First-principles data

1. Ir(acac)(CO)2 adsorbed on Ir(111) precovered with 5.6 CO per nm², 1.61 nm² cell, acac: acetylacetonate: rev-vdW-DF2 nearest-neighbor distance from adsorbate Ir to surface Ir 2.63 Å, d<sub>min</sub>(C–Ir), adsorbate C to surface Ir 1.95 Å, d<sub>max</sub>(C-C) within the adsorbate 1.50 Å, maximum Ir–O bond distance in the adsorbate 2.04 Å, maximum C–O bond distance in the adsorbate 1.29 Å, d_Ir–C of the adsorbed species 2.07 Å